When phosphorus-site tellurium in tetragonal Co1 P1 Ta4 (space group I422) (1 out of 4) is calculated with HISS, the density of states within about 0.4 eV of the Fermi level is 0.301 states/eV per atom.

When monoclinic Ag1 Cu3 Pt6 Ti2 (space group Cm) is calculated with r2SCAN+SOC, the density of states within about 0.4 eV of the Fermi level is 0.407 states/eV per atom and the energy of mixing from TiPt3Ag2 and TiPt3Cu2 in the Cmmm structure is 16.90 meV/atom.

When selenium-site bromine in tetragonal Ca1 La1 Se2 (space group I41/amd) (1 out of 16) is calculated with r²SCAN, the density of states within about 0.4 eV of the Fermi level is 0.409 states/eV per atom.

When a (10-11)-oriented rhombohedral Ba2 N1 surface (space group R-3m) (slab thickness = 10.1 Å) is calculated with PBEsol, the work function is 2.1 eV.

We ran PBEsol on a neutral W vacancy in NbWSi2C4 (space group P3m1) (32-atom cell) and found that its density of states within about 0.4 eV of the Fermi level is 0.296 states/eV per atom.

We ran r2SCAN+SOC on tetragonal Cu8 Rh1 (space group I4/mmm) and found that its density of states within about 0.4 eV of the Fermi level is 0.439 states/eV per atom.

When a (0001)-oriented rhombohedral Nb3 Ta4 surface (space group R-3m) (slab thickness = 13.2 Å) is calculated with HSE06, the work function is 3.9 eV.

We ran HSE06 on a (010) film of RbAg2Cl3 (about 8 Å thick (on the ordered crystal's own axes), with Au for the outermost Ag) and found that its calculated smallest direct gap is 2.015 eV.

When a neutral arsenic-on-aluminum antisite defect (next to 2 As and 2 Sb) in orthorhombic Al4 As3 In4 Sb5 (space group Fmm2) (relative to the pure elements, supercell of 32 atoms) is calculated with r2SCAN+D3(BJ), the formation energy is 2.0 eV.

We ran PBEsol+D3 on indium-site zinc (site 8 of 8) in rhombohedral As7 In8 P1 (space group R3m) (with 12.5% zinc) and found that its calculated gap between filled and empty levels is 0.000 eV.

When monoclinic As1 B2 Ga4 N4 P1 (space group Cm) is calculated with MVS, the electron effective mass is 0.33 electron masses.

When ruthenium-site hafnium in B2 VRu (space group Pm-3m) (with 25% hafnium) is calculated with LDA, the density of states within about 0.4 eV of the Fermi level is 0.797 states/eV per atom.

When a (100)-oriented zircon-type TbVO4 surface (slab thickness = 10.7 Å) is calculated with PBEsol, the surface energy is 0.6 J/m².

We ran r2SCAN+D4 on hexagonal Au4 Ba1 Sr1 (space group P6/mmm) and found that its density of states within about 0.4 eV of the Fermi level is 0.332 states/eV per atom.

We ran PBEsol on rhombohedral Al2 S3 (space group R-3c) and found that its elastic constant C44 is 51.86 GPa, its Poisson's ratio (Hill average) is 0.269, its longitudinal speed of sound in a polycrystal is 7.800 km/s, its transverse speed of sound in a polycrystal is 4.386 km/s and its elastic Debye temperature is 564.2 K.

When a (010)-oriented monoclinic As2 B1 In3 Sb2 surface (space group Cm) (slab thickness = 6.3 Å) is calculated with HISS+SOC, the calculated smallest direct gap is 0.873 eV.

When monoclinic Al1 Ga4 In1 P4 Sb2 (space group Cm) is calculated with PBEsol, the formation energy is -0.2 eV per atom.

We ran PBEsol on a (11-20)-oriented rhombohedral Al3 In1 P3 Sb1 surface (space group R3m) (slab thickness = 8.1 Å) and found that its calculated smallest direct gap is 1.204 eV.

We ran HSE06 on a neutral Si interstitial in CuRhSiS4 (space group Imma) (56-atom cell) and found that its calculated widest gap near the Fermi level is 0.893 eV and its calculated gap between filled and empty levels is 0.752 eV.

When a (010)-oriented orthorhombic Co1 Ni5 Zn6 surface (space group Cmmm) (slab thickness = 11.6 Å) is calculated with PBEsol, the surface energy is 1.9 J/m².

We ran LDA on Au substituting for Zn (site 1 of 4) in Hg2Zn4SeTe5 (space group P3m1) (1 in 12) and found that its calculated gap between filled and empty levels is 0.000 eV.

When tetragonal Rh2 Sn2 Sr1 (space group P4/nmm) is calculated with HSE06, the density of states within about 0.2 eV of the Fermi level is 0.411 states/eV per atom.

When a neutral arsenic vacancy (next to 4 Ga) in trigonal Al3 As2 Ga5 N6 (space group P3m1) (relative to the pure elements, supercell of 48 atoms) is calculated with HSE06 (remark: doubtful: it includes the strain energy of another functional's geometry), the formation energy is -2.2 eV.

When a 2D form of rhombohedral Cl6 Hf1 Li2 (space group R-3) (1 ML) is calculated with rVV10, the cleavage energy is 0.2 J/m².